Compound & Space group & System & Functional & Remark & Unstable stacking energy, atoms relaxed only perpendicular to the fault plane [mJ/m²] \\
\hline
TiGe2 & No. 70 & γ-line for a rigid shift of 1/2[01-1] on the (011) plane, glide-plane interlayer distance 2.18 Å, b the shortest and c the longest cell axis & LDA on r²SCAN geometries & not checked against measurements & 1493 \\